First-principles data

Within r2SCAN+rVV10, the etch step (*O)SiF3 + H2O(g) → *OH + SiF3(OH)(g) (H2O breaking the last Si-O back bond; once the site has reacted with 2 HF) on SiO₂(101) (α-cristobalite, 4.9 F/nm²) (1.63 nm² cell) is found to have a Si-O distance at the transition state (a bond that the reaction forms) of 1.73 Å, a O-H distance at the transition state (a bond that the reaction forms) of 1.26 Å, an oxygen–hydrogen separation in the transition state for the bond that breaks of 1.17 Å, a silicon–oxygen separation in the transition state for the bond that breaks of 1.95 Å and a lower bound for the imaginary wavenumber at the transition state of 1004 cm^-1.